crystal  symmetry  system  theory  computed minimum direct energy gap [eV]
Ge2H6O2S  Cmcm  -1.5% [010] uniaxial strain  DD-r2SCANH  5.968
C2H8Cl2N4Te2Zn  P-1  -  optB88-vdW  2.760
HfSTe  R-3m  -  HSE  1.105
In3GaP3As  Amm2  -  mBJ  1.092